{"formula": "TiSSe", "case": "nanosheet", "xc": "LDA+SOC", "WF [eV]": 5.6}
{"formula": "LiSbSe2", "case": "nanosheet, biaxially strained in plane by -1%", "xc": "GGA-PBEsol", "remark": "doubtful", "WF [eV]": 4.5}